Computed values

Formula & Space group & Case & Method & Remark & Result \\
\hline
N(CH3)3* → CH3N(CH2)CH3* + H* on Al/Ni-terminated NiAl(110) & - & - & rev-vdW-DF2 & not checked against measurements & reaction energy relative to isolated adsorbed species, without coadsorbate interactions 0.48 eV \\
clean Si(001)-2x1, one subsurface Ga just under the site & - & reaction AsH3(g) → AsH2* + H* (dissociative adsorption) at the two atoms of one dimer (bare Si and bare Si), 2.36 nm² cell & transition-state theory on RPBE//r²SCAN+rVV10 & r2SCAN+rVV10 missed its lab check on barriers; the adsorbed state is at another site & log₁₀ of the first-order rate constant for reaction from the adsorbed state, in s⁻¹, at 400 °C 9.0; log₁₀ of the first-order rate constant for reaction from the adsorbed state, in s⁻¹, at 600 °C 9.8; log₁₀ of the first-order rate constant for reaction from the adsorbed state, in s⁻¹, at 800 °C 10.4; log₁₀ of the first-order rate constant for reaction from the adsorbed state, in s⁻¹, at 1000 °C 10.7 \\
bixbyite In2O3 & Ia-3 & interstitial F, in its lowest form at each charge & r²SCAN & the supercell may bias an open shell's anisotropy; not checked against measurements & minimum dE_f/dε over defect orientations for biaxial tensile strain in the (001) plane, charge state 0 -115 meV/%; largest (most positive or least negative) strain derivative of the formation energy among defect orientations, (001) biaxial tension, q = 0 -48 meV/%; strain derivative of the defect formation energy for uniaxial stress along [110] (tensile strain positive), charge state 0, minimum over defect orientations -78 meV/%; strain derivative of the defect formation energy for uniaxial stress along [110] (tensile strain positive), charge state 0, maximum over defect orientations 0 meV/% \\
Rh & Fm-3m, cubic & unsupported 1.14-nm-thick nanosheet with (100) faces, made, 6 atomic layers, with 6.9 H atoms/nm² adsorbed in an ordered layer on the top face & r²SCAN & - & density of states at the Fermi energy per conductor atom 1.28 states/(eV atom) \\
anatase TiO2 with 2 In for Ti and 2 interstitial H in 8 formula units & - & lowest arrangement found, stress-free & LDA & the same calculation in r2SCAN+rVV10 missed its lab check; these methods wrongly put other TiO2 phases below rutile & relative energy (rutile = 0) 22.6 meV per formula unit \\
the gas-phase ligand exchange RhCl3 + Si2H6 → RhHCl2 + SiH3SiH2Cl & - & - & PW6B95-D3(BJ)//ωB97X-D3(BJ) & not checked against measurements; a ground state's spin is unsure & enthalpy of activation at 298 K (triplet pathway, from separated reactants) -60.8 kJ/mol \\
perovskite SrGeO3 & - & stress-free, space group Pm-3m, pseudocubic axes a ≤ b ≤ c & r²SCAN+rVV10 & this method missed its lab check; its symmetry isn't settled; the gap is narrow, which makes responses unsure & relative contribution of the soft mode to the lattice dielectric constant along a 0.16; relative contribution of the soft mode to the lattice dielectric constant along b 0.16; fraction of the c-axis ionic permittivity due to the soft mode 0.17 \\
reaction iPr-dad* → CH3CH(CH3)NCHCH* + CH3CH(CH3)N* on Si-terminated NiSi2(111) & - & iPr-dad: 1,4-diisopropyl-1,4-diazabutadiene & harmonic transition-state theory on r²SCAN+rVV10//rev-vdW-DF2 & the same calculation in rev-vdW-DF2 missed its lab check on barriers & base-10 logarithm of the forward reaction rate constant in s⁻¹ at 200 °C -3.3; base-10 logarithm of the forward reaction rate constant in s⁻¹ at 300 °C -0.5; base-10 logarithm of the forward reaction rate constant in s⁻¹ at 400 °C 1.4; 300 °C reverse rate constant per site at unit coverages, log10(k/s⁻¹) 3.7; log10 of the fraction of gas-phase collisions with the surface that lead to reaction at 300 °C 0.0 \\
aluminum on nitrogen's site in a stack of monoclinic HfO2(010) sandwiched between TiN(001) electrodes & - & 2.4 Å from the electrode's outer plane at interface 1, at a site bonded to 5 Ti, 9.4×10¹³ per cm² & PBEsol & one site in one model; the defect moves or rebonds away from this site; not checked against measurements & formation energy at the electrode's Fermi level (against fcc Al and N2 molecules) 2.73 eV \\
interface between N-terminated rocksalt TiN(111) and fcc Rh(111) & - & listed from the bottom up, matched at 7:9 surface cells, strained by up to 0.9%, each crystal's close-packed rows turned from the last one's by 19° & RPBE & the same calculation in r2SCAN missed its lab check; an idealized interface & work of adhesion Wad of the TiN (lower)/Rh (upper) interface 1.25 J m-2 \\
gas-phase reaction SnHMe3 → SnMe3 + H & - & - & PBE0-D3(BJ) & - & Sn-H bond length to the leaving ligand in the reactant 1.722 Å; summed Wiberg-Mayer bond order to the departing ligand 0.92; relaxed force constant of the dissociating bond 208 N/m; net charge on the dissociating ligand in the undissociated reactant from Bader analysis -0.38 e; De (frozen fragment geometries) 324 kJ/mol \\
reaction Ru(dmbd)(CO)3* + O* → Ru(CH3C(CH)C(CH2)CH3)(CO)3* + OH* on Ru(0001) precovered with 7.5 O per nm² & - & 1.59 nm² cell, dmbd: 2,3-dimethylbutadiene & r²SCAN+rVV10//rev-vdW-DF2 & the same calculation in rev-vdW-DF2 missed its lab check on clean surfaces' barriers; the clean surface's cell may differ in width & ΔETS relative to the clean surface (gas-phase reference for both) 1.56 eV \\
β-Si3N4(0001) with 6.0 F and 6.0 NH per nm² & - & Al atom (in C4H10AlO; bonded to O and C, and to 2 F of the surface) of reacted AlMe2(OiPr) (split into C4H10AlFO (with F from the slab, on F) and CH3 (on Si)), coverage 0.67 per nm² & HSE06 ΔSCF on r²SCAN+rVV10 geometries & its lab check passed, but had no case like this; its calibration, in a metal, may not carry over; other products may be lower & BE(Al 2p3/2) relative to E_vac of the surface prior to adsorption (single-line experimental calibration) 79.37 eV \\
zinc-blende AsGa & - & substitutional C on the Ga site, charge -1 & PBEsol & from a small supercell, whose images affect the defect strongly; the force constants are rough & isotropic on-site force constant of C 8.5 eV/Å² \\
gaseous PhCOOH & - & name: benzoic acid & ωB97M-V//ωB97X-D3(BJ) & - & C 2p contribution to the orbital occupied by the extra electron at the optimized anion geometry 80 %; O 2p contribution to the orbital occupied by the extra electron at the optimized anion geometry 15 %; fraction of the relaxed anion's excess-electron orbital outside the occupied free-atom shells 5 %; r_rms of the extra electron's orbital in the relaxed anion 2.4 Å \\
an isolated pair of neutral Cr and Rh atoms & - & lowest electronic state found, the interaction energy over the bare nuclei's repulsion & scalar-relativistic r²SCAN & not checked against measurements & Coulomb screening function at an internuclear distance of 0.6 Å 0.0380; Coulomb screening function at an internuclear distance of 0.7 Å 0.0242; Coulomb screening function at an internuclear distance of 0.8 Å 0.0156; Coulomb screening function at an internuclear distance of 0.9 Å 0.0102; Coulomb screening function at an internuclear distance of 1 Å 0.00676; Coulomb screening function at an internuclear distance of 1.1 Å 0.00441 \\
aqueous conversion of SbCl(OH)2 and H2O into the SbCl(OH)3⁻ anion and H⁺ & - & - & ωB97M-V/SMD//B3LYP-D4 with no outer waters and a literature proton hydration energy & this method missed its lab check; the method's mean absolute error on like measurements is 4.1 log units & pK_a at 25 °C 4.2; ΔG°_rxn(25 °C) 23.9 kJ/mol \\
single Ir atom adsorbed on a free-standing 1H-MoS2 monolayer containing one substitutional Nb at one Mo site & - & at the transition state for passing through & r²SCAN+rVV10 & - & minimum Ir–Nb distance 2.96 Å; energy cost of deforming the sheet 6.66 eV \\
gaseous Zn(NiPr2) & - & name: (diisopropylamido)zinc & B2GP-PLYP-D3(BJ)//ωB97X-D3(BJ) & not checked against measurements & ionization energy without geometry relaxation 7.21 eV; vertical electron affinity 0.97 eV; adiabatic electron affinity EA_ad 1.24 eV; vertical detachment energy of the anion 1.61 eV \\
monoclinic (P21/c) Hf0.5Zr0.5O2 with Er on 6.25% of the cation sites and compensating vacancies on 1.56% of the O sites & - & clamped to the polar phase's (001) plane at 0% biaxial strain, in its own lowest orientation, one quasi-random Hf15Zr15Er2O63 cell & r²SCAN+rVV10 & not checked against measurements & shortest edge length of the pseudo-cubic unit cell 5.054 Å; intermediate pseudocubic lattice constant 5.261 Å; long-axis lattice parameter of the pseudocubic cell 5.293 Å \\
InGaZnO4 (space group R3m) doped with 3.1×10²¹ cm⁻³ Zr on 25% of the Zn sites & - & crystal with Ga and Zn in separate layers, periodic array of neutral dopants, at the undoped r2SCAN lattice, no spin-orbit coupling & TASK on r²SCAN geometries & not checked against measurements; the valence band edge is ill-defined & mean energy of the lowest Zr d level in the conduction band (above the valence band edge) 5.22 eV; bottom of the lowest Zr d level in the conduction band (above the valence band edge) 5.01 eV; top of the lowest Zr d level in the conduction band (above the valence band edge) 5.44 eV; filling of the lowest Zr d level in the conduction band 0.0 %; share on Zr of the lowest Zr d level in the conduction band 61 % \\
monoclinic Ga2O3 & - & native Ga interstitial, in its lowest form at each charge & r²SCAN & not checked against measurements & (3+/+) thermodynamic transition level above the valence band edge 2.64 eV; pressure dependence of the (+3/+1) level above EV, d(ET − EV)/dP 11 meV/GPa; ∂(E_CBM − ε(+3/+1))/∂P 34 meV/GPa \\
otherwise hydrogen-covered silicon (110) surface & - & reaction Si3H8(g) → Si2H5* + SiH3* (dissociative adsorption) at two bonded surface atoms (bare Si and bare Si), 1.25 nm² cell & transition-state theory on HSE06-D3(BJ)//r²SCAN+rVV10 & r2SCAN+rVV10 missed its lab check on barriers; a lower path may exist & log₁₀ of the rate of crossing the barrier from the gas, per free site, in s⁻¹, at p = 1 Torr and T = 400 °C 2.9; log₁₀ of the rate of crossing the barrier from the gas, per free site, in s⁻¹, at p = 1 Torr and T = 600 °C 2.4; log₁₀ of the rate of crossing the barrier from the gas, per free site, in s⁻¹, at p = 1 Torr and T = 800 °C 2.0; log₁₀ of the rate of crossing the barrier from the gas, per free site, in s⁻¹, at p = 1 Torr and T = 1000 °C 1.9; log₁₀ of the first-order rate constant for reaction from the adsorbed state, in s⁻¹, at 400 °C 9.5; log₁₀ of the first-order rate constant for reaction from the adsorbed state, in s⁻¹, at 600 °C 10.1 \\
monoclinic ZrO2 & P21/c & Ga on Zr's site next to a vacancy of O, charge +1, on the O site with 3 Zr at 2.05 to 2.16 Å, atom: O with 1 Ga at 1.99 Å and 3 Zr at 2.14 to 2.49 Å, 2.0 Å from the defect & r²SCAN ΔSCF & such values missed their lab check & O 1s core-level shift relative to the same site in the perfect crystal 0.37 eV; O 1s binding energy minus its site-averaged value in the defect-free lattice 0.60 eV; O 1s initial-state CLS vs. the equivalent site in defect-free bulk 0.50 eV; ΔEB(O 1s) due to final-state effects (vs. the same site in the pristine host) -0.13 eV \\
Pca2₁ Hf0.5Zr0.5O2 with 6.25% Ga on cation sites, compensated by vacancies on 1.56% of O sites & - & (001) film at -1% biaxial strain, one quasi-random Hf15Zr15Ga2O63 cell, uniform polarization reversal with oxygen crossing the cation planes, through Pbcm & PBEsol & the same calculation in r2SCAN+rVV10 missed its lab check; real films switch at far lower fields & Ec,int from the path's maximum slope, forward direction 15.8 MV/cm; homogeneous-switching coercive field from the path's steepest slope, backward 14.0 MV/cm \\
amorphous In-Ga-O with In:Ga = 1:1 & - & In atom (neighbours O at 2.13, 2.13, 2.24, 2.30 and 2.37 Å; H at 1.88 Å; nearest metal In at 3.15 Å; 1.88 Å from the defect) at an O vacancy holding one H (charge +1; as H on metal; the missing O was bonded to 2 In and 1 Ga; nearest metals In at 1.8 Å, In at 2.0 Å, Ga at 2.8 Å, In at 3.6 Å and Ga at 3.7 Å) & LAK on r²SCAN geometries & such values missed their lab check, which had only other elements; a learned potential made the glass; includes a lasting rearrangement of the glass; the sign means little, as η is near 1 & C_Q(¹¹⁵In) 219 MHz; electric field gradient asymmetry parameter 0.97 \\
gas-phase reaction Sb(iPr)3 → Sb(iPr)2 + iPr & - & - & a collision-limit estimate on PBE0-D3(BJ) & not checked against measurements & log10 of the upper limit to the high-pressure-limit rate constant (s⁻¹) at 200 °C -2.6; log10 of the upper limit to the high-pressure-limit rate constant (s⁻¹) at 300 °C 1.4; log10 of the upper limit to the high-pressure-limit rate constant (s⁻¹) at 400 °C 4.2 \\
short-circuited VN(110)/Hf0.5Zr0.5O2(001)/VN(110) capacitor with a ferroelectric Pca2_1 film & - & 8 cation planes thick, ordered alloy, rock-salt VN strained to fit the film, single domain, polarization counted from cubic fluorite & r²SCAN+rVV10 & the same calculation in HSE06 missed its lab check; the electrode is strained by up to 6.4%; an electrode reconstructed; an interface reacted & φBn at the interface where P points from the electrode into the film 1.91 eV; Schottky barrier for electrons ΦBn (P toward the contact) 1.58 eV; Φp (P pointing away from the interface) 2.71 eV; depth of the valence-band maximum below the electrode Fermi level (P toward the interface) 3.04 eV \\
4H-CSi & P63mc, hexagonal & substitutional Mg on the C site, 4H polytype, quasi-cubic (k) C site, neutral, Mg relaxed off the site, like an interstitial beside a vacancy, 1e20 defects/cm³, averaged over directions & HSE06 (partly with r²SCAN force constants) + T-matrix and Boltzmann transport & the same calculation in r2SCAN missed its lab check; from a small supercell, whose images affect the defect strongly & lattice thermal conductivity at 300 K with a boundary scattering length of 20 nm 20.6 W m-1 K-1; lattice thermal conductivity at 300 K with a boundary scattering length of 100 nm 38.4 W m-1 K-1; lattice thermal conductivity at 300 K with a boundary scattering length of 1000 nm 69.5 W m-1 K-1 \\
Ti at the coincidence-lattice interface between Rh(111) and Si-terminated 3C-SiC(111) & - & substituting on the most open Rh site, one solute atom per 0.75 nm², matched at 4:3 surface cells, rotated by 30°, SiC strained by 0.7% and 0.7% & r²SCAN & not checked against measurements; an idealized interface, with no sites tried inside the SiC & energy of the segregated solute minus that of the solute on a substitutional site in bulk Rh 1.01 eV \\
amorphous SiO2 with 4.1 OH/nm² & - & reaction [C2H3O2]* + Mo(NMe2)4 → NMe2* + [C2H3O2]Mo(NMe2)3 (Mo(NMe2)4 = tetrakis(dimethylamido)molybdenum) at a full inhibitor layer of acetic acid (bound by AcOH + OH* → C2H3O2* + H2O; 3.4 per nm²), less one molecule per cell,, 1.45 nm² cell & r²SCAN+rVV10 & not checked against measurements; one patch of a glass that a learned potential made; the slab has a lower form & reaction energy before product desorption, relative to the separated reactants -0.81 eV; ΔE_rxn (separated reactants → separated products) -0.12 eV \\
Cu & Fm-3m & free-standing 2.32 nm thick (100) film, 13 atomic layers, 300 K, current along [001] & r²SCAN & not checked against measurements & ballistic conductance per unit width for a Fermi level shift of -0.2 eV 30.7 G₀/nm; ballistic conductance per unit width for a Fermi level shift of -0.1 eV 31.2 G₀/nm; ballistic conductance per unit width for a Fermi level shift of +0.1 eV 31.9 G₀/nm; ballistic conductance per unit width for a Fermi level shift of +0.2 eV 32.4 G₀/nm \\